{"formula": "Fe4NiIn2", "sg": "C2/m", "xc": "r2SCAN meta-GGA", "magnetic moment [μB per atom]": 1.5}